Simulation summary

Formula & Symmetry & Case & Method & Remark & Result \\
\hline
(100) TiTa surface & Cmmm & 6.9 Å thick layer & HSE12 & - & computed energy gap 0.0 eV \\
Ta2N & P-31m & O substituting for N (site 2 of 2), 1 in 9 & optPBE-vdW & - & N(E) within ~0.4 eV of EF 0.429 states/eV per atom \\
CaLa3Te4 & Cmmm & neutral Te vacancy (next to 1 Ca and 5 La), 32 atoms/cell & r2SCAN & - & N(E) within ~0.4 eV of EF 0.622 states/eV per atom \\
(10-10) La3Sb2S surface & P-3m1 & 7.7 Å thick layer & PBEsol & - & N(E) within ~0.2 eV of EF 0.698 states/eV per atom \\
Ca2Ni2Ga3 & C2/m & - & MACE-MPA-0 (machine-learned potential) & - & cell volume per atom 19 Å3/atom \\
(100) Pd7InSb2 surface & I4/mmm & 8.0 Å thick layer & SOGGA & - & E_vac − EF 4.5 eV \\
(101) Zr4NiGa surface & P4/mcc & 4.1 Å thick layer & r2SCAN+rVV10 & - & surface formation energy 2.0 J/m² \\
(100) BaSbO2Cl surface & Cmcm & 8.7 Å thick layer & r2SCAN+D3(BJ) & - & surface formation energy 0.9 J/m² \\
(001) HfVGe surface & P4/nmm & 21.6 Å thick layer & WC & - & N(E) within ~0.2 eV of EF 0.768 states/eV per atom \\
La2ZnSi & P21/m & (010) surface, 8.2 Å film & r2SCAN+SOC & - & E_vac − EF 2.6 eV \\
SrPb3Ti4O12 & Amm2 & Al at the Pb position (site 1 of 3), on 1 of 6 sublattice sites & v2-sregTM & doubtful: the moment doesn't fit the electron count, so bands are partly filled on this k-mesh & total spin magnetic moment of the cell 0.785 μ_B; largest atomic spin magnetic moment 0.188 μ_B \\
α-Pt2Si & - & - & PBEsol+SOC & - & N(E) within ~0.4 eV of EF 0.291 states/eV per atom \\
Ti2PdNi2 & P4/mbm & - & MACE-MPA-0 (machine-learned potential) & - & polycrystalline shear modulus in the Voigt-Reuss-Hill approximation 49.00 GPa; Young's modulus E in the Hill approximation 132.1 GPa; elastic modulus C11 212.8 GPa; elastic modulus C12 114.5 GPa; elastic modulus C13 119.6 GPa; elastic modulus C33 177.6 GPa \\
1T-VS2 & - & Te at the vanadium position, on 1 of 9 sublattice sites & HSE06+D3(BJ) & doubtful: it includes the strain energy of another functional's geometry & substitution energy 3.9 eV \\
(010) β-UCdO4 surface & - & 7.1 Å thick layer & HSEsol & - & computed smallest direct gap 3.772 eV \\
SrCaSeS3 & Aem2 & - & PBEsol & - & direction-averaged hole mass mh (harmonic mean) 0.451 m₀; polycrystalline shear modulus in the Voigt-Reuss-Hill approximation 32.23 GPa; Young's modulus E in the Hill approximation 80.93 GPa; frequency of the highest optical mode at Γ in the computed cell 453.6 cm^-1; enthalpy of mixing ΔH_mix from the P4/nbm end members SrCaSe4 and SrCaS4 13.77 meV per atom; νH 0.256 \\
SrCaCuSb & I-4m2 & - & optB88-vdW & - & bulk modulus K 40 GPa \\
BaAg2Bi2 & P4/nmm & - & PBEsol & - & formation enthalpy -0.4 eV per atom \\
HgS & Pmmn & (100) surface, 8.4 Å film & HSE06 & - & electron affinity χ 4.6 eV \\
LaPdIn2 & Cmcm & (001) surface, 7.5 Å film & r2SCAN & - & surface formation energy 1.1 J/m² \\
NbMo & - & (110)-oriented film, approx. thickness 9 Å, Ta instead of the outermost Nb & r2SCAN & - & E_vac − EF 4.6 eV \\
(010) CsNa2F3 surface & Immm & 4.6 Å thick layer & SOGGA & - & electron affinity χ 1.1 eV \\
VPtGa & I4mm & (110) surface, 5.9 Å film & HSE06 & doubtful: it includes the strain energy of another functional's geometry & surface formation energy 1.9 J/m² \\
CoPt5 & P4/mmm & - & SevenNet-0 (machine-learned potential) & - & elastic modulus C44 64.98 GPa; νH 0.377; aggregate compressional wave velocity VP 3.893 km/s; transverse sound velocity vt of the polycrystalline aggregate 1.731 km/s; Debye temperature ΘD from the average sound velocity 235.5 K \\
Ba3Zr2PbO9 & P-3m1 & Bi at the Zr position, on 1 of 6 sublattice sites & r2SCAN & - & length of lattice vector a 6.009 Å; cell length c 7.361 Å; mean dopant–neighbour distance over the 6 closest atoms 2.171 Å; per-atom volume change ΔV/V0 1.466 % \\
TaPtSSe3 & P3m1 & - & MS1 & - & N(E) within ~0.4 eV of EF 0.311 states/eV per atom \\
(010) SrCaAg3 surface & Cmcm & 13.9 Å thick layer & r2SCAN+SOC & - & E_vac − EF 2.9 eV \\
(10-11) U2PN2 surface & P-3m1 & 8.7 Å thick layer & PBEsol & - & ⟨dNN⟩ 2.263 Å; height difference between the highest and lowest nuclei in the film 7.684 Å; shortest interatomic distance 2.067 Å \\
ScCuSnS3 & Cmc21 & (110) surface, 10.8 Å film & HSE06 & - & computed energy gap 2.2 eV \\
(11-20) Y3C surface & R-3m & 7.1 Å thick layer & HSE06 & doubtful: it includes the strain energy of another functional's geometry & surface formation energy 1.1 J/m² \\
(100) Rb2NiSb2 surface & Cmcm & 7.3 Å thick layer & r2SCAN+rVV10 & - & surface formation energy 0.3 J/m² \\
Nb3WSi2C6 & P3m1 & Mo substituting for Nb (site 1 of 3), 1 in 9 & MACE-MPA-0 (machine-learned potential) & - & substitution energy 0.6 eV \\